Simulation summary

Task: estimate the r2SCAN meta-GGA result for the Ti2NbC2(1 3 1) surface (No. 15) (outermost layer Ti2NbC2, subsurface Ti2NbC2).
Answer: surface energy γ 2.05 J/m²

Q: What does r2SCAN meta-GGA give for the (100) surface of Gd2Ir3Al9 (Cmcm) (ending in GdIrAl2 over Al)?
A: The surface energy γ is 1.83 J/m².